Computed values

crystal, space group, system, functional, work function [eV]
Si₄C(110) surface, #141, film thickness 9.9 Å, GGA-PBEsol, 4.5